anatase titania, missing Ti atom, charge -1, spin 1/2, about Cs symmetry, nucleus: O with 1 O at 1.31 Å and 1 Ti at 2.04 Å, part of the defect and with the most spin by HSE (remark: this charge is never the stable one; the state is in doubt) => a_iso(¹⁷O) -43.0 MHz, ¹⁷O anisotropic HFCC A_aniso (A∥ = A_iso + 2A_aniso) -99.3 MHz, spin-up minus spin-down electron count in the atom's Voronoi cell 0.569 electrons, s-projected spin magnetization within the atom's PAW sphere 0.009 electrons, integrated p spin density inside the atomic PAW sphere 0.479 electrons
HfSiO4 (space group I41/amd), N on O's site, charge +3, spin 1, about C1 symmetry, nucleus: O with 1 Si at 1.63 Å and 2 Hf at 2.15 to 2.22 Å, 2.92 Å from the atom with the most spin by DD-PBE0 on HSE06 geometries (remark: this charge is never the stable one; a lower, rearranged state exists) => a_iso(¹⁷O) -2.15 MHz, ¹⁷O anisotropic HFCC A_aniso (A∥ = A_iso + 2A_aniso) -1.47 MHz, ¹⁷O quadrupole coupling constant -2.53 MHz, spin-up minus spin-down electron count in the atom's Voronoi cell 0.015 electrons
θ-aluminium oxide, oxygen–aluminum divacancy, charge +2, spin 3/2, on the Al site with 4 O at a mean 1.77 Å and the O site with 3 Al at a mean 1.83 Å, about Cs symmetry, nucleus: O with 3 Al at 1.79 to 1.94 Å, 4.77 Å from the atom with the most spin, mean of 2 alike by HSE (remark: the ground state is unsure) => a_iso(¹⁷O) -13.3 MHz, ¹⁷O anisotropic HFCC A_aniso (A∥ = A_iso + 2A_aniso) -24.7 MHz, ¹⁷O quadrupole coupling constant -6.21 MHz, EFG asymmetry parameter η 0.45, spin-up minus spin-down electron count in the atom's Voronoi cell 0.451 electrons, s-projected spin magnetization within the atom's PAW sphere 0.008 electrons
cubic indium sesquioxide, substitutional Ru on the In site, charge +2, spin 3/2, on the In site with 6 O at a mean 2.18 Å, about S6 symmetry, nucleus: O with 4 In at 2.11 to 2.25 Å, 4.01 Å from the atom with the most spin, mean of 6 alike by HSE => a_iso(¹⁷O) -0.58 MHz, ¹⁷O anisotropic HFCC A_aniso (A∥ = A_iso + 2A_aniso) -0.33 MHz, ¹⁷O quadrupole coupling constant 1.74 MHz, EFG asymmetry parameter η 0.59, spin-up minus spin-down electron count in the atom's Voronoi cell 0.004 electrons, integrated p spin density inside the atomic PAW sphere 0.003 electrons
sinoite (disilicon dinitride oxide), missing N atom complexed with substitutional B on the Si site, charge -1, spin 1/2, about C1 symmetry, nucleus: O with 2 Si at 1.61 to 1.65 Å, 4.71 Å from the atom with the most spin by DD-PBE0 on HSE06 geometries (remark: this charge is never the stable one) => a_iso(¹⁷O) -38.3 MHz, ¹⁷O anisotropic HFCC A_aniso (A∥ = A_iso + 2A_aniso) -5.21 MHz, ¹⁷O quadrupole coupling constant -4.96 MHz, spin-up minus spin-down electron count in the atom's Voronoi cell 0.036 electrons
alpha-quartz silicon dioxide (space group P3221), substitutional Ge on the Si site complexed with substitutional Ge on the Si site, charge -1, spin 1/2, about C1 symmetry, nucleus: O with 1 Si at 1.59 Å and 1 Ge at 1.79 Å, 1.79 Å from the atom with the most spin by PBEsol on HSE06 geometries (remark: this charge is never the stable one) => a_iso(¹⁷O) -36.1 MHz, ¹⁷O anisotropic HFCC A_aniso (A∥ = A_iso + 2A_aniso) -4.32 MHz, ¹⁷O quadrupole coupling constant -5.53 MHz, spin-up minus spin-down electron count in the atom's Voronoi cell 0.028 electrons
InGaZnO4 (space group P2/m), Si on Ga's site next to Zn on Ga's site, Ga and Zn ordered in rows, charge +1, spin 1/2, about C1 symmetry, nucleus: O with 2 Ga at 1.91 to 2.14 Å and 2 Zn at 1.98 to 2.01 Å, 2.64 Å from the atom with the most spin by PBEsol on HSE06 geometries => a_iso(¹⁷O) -4.06 MHz, ¹⁷O anisotropic HFCC A_aniso (A∥ = A_iso + 2A_aniso) -9.84 MHz, ¹⁷O quadrupole coupling constant -2.21 MHz, spin-up minus spin-down electron count in the atom's Voronoi cell 0.059 electrons
monoclinic HfO2 (space group P21/c), interstitial Hf, charge -1, spin 1/2, about C1 symmetry, nucleus: O with 5 Hf at 2.12 to 2.30 Å, 2.19 Å from the atom with the most spin by PBEsol on HSE06 geometries => a_iso(¹⁷O) -14.1 MHz, ¹⁷O anisotropic HFCC A_aniso (A∥ = A_iso + 2A_aniso) -0.62 MHz, ¹⁷O quadrupole coupling constant 1.52 MHz, spin-up minus spin-down electron count in the atom's Voronoi cell 0.008 electrons
ordered Hf0.5Zr0.5O2 (space group Pc), native O interstitial complexed with a native O interstitial, polar orthorhombic phase, Hf and Zr in alternate (001) planes, charge +1, spin 1/2, about C1 symmetry, nucleus: O with 1 O at 1.43 Å, 1 Zr at 2.10 Å and 1 Hf at 2.13 Å, part of the defect, 2.58 Å from the atom with the most spin by HSE (remark: this charge is never the stable one) => a_iso(¹⁷O) 0.09 MHz, ¹⁷O anisotropic HFCC A_aniso (A∥ = A_iso + 2A_aniso) -3.29 MHz, ¹⁷O quadrupole coupling constant -17.9 MHz, EFG asymmetry parameter η 0.28, spin-up minus spin-down electron count in the atom's Voronoi cell 0.013 electrons, integrated p spin density inside the atomic PAW sphere 0.013 electrons
β-gallia, substitutional Mg on the Ga site, charge 0, spin 1/2, on the Ga site with 6 O at a mean 2.00 Å, about C1 symmetry, nucleus: O with 3 Ga at 1.85 to 1.93 Å, 2.78 Å from the atom with the most spin by DD-PBE0 on HSE06 geometries => a_iso(¹⁷O) -4.33 MHz, ¹⁷O anisotropic HFCC A_aniso (A∥ = A_iso + 2A_aniso) -5.00 MHz, ¹⁷O quadrupole coupling constant 6.66 MHz, spin-up minus spin-down electron count in the atom's Voronoi cell 0.025 electrons